RuAl (Pm-3m, #221), Nb solute, Δμ<sub>i</sub> ≤ 0 and vacancy E<sub>f</sub> ≥ 0 as the only bounds on the rich limits, no limits from other compounds by optB86b-vdW on r²SCAN geometries (remark: the same calculation in r2SCAN missed its lab check; this route is in doubt) → equilibrium activation energy for diffusion by the Ru vacancy mechanism, relative to its most stable site (Ru-rich limit) 5.90 eV, equilibrium activation energy Q for diffusion via Al vacancies in the Ru-rich limit, measured from its lowest-energy site 6.04 eV, equilibrium activation energy Q for diffusion via Ru vacancies in the Al-rich limit, measured from its lowest-energy site 2.58 eV, equilibrium activation energy for diffusion by the Al vacancy mechanism, relative to its most stable site (Al-rich limit) 7.75 eV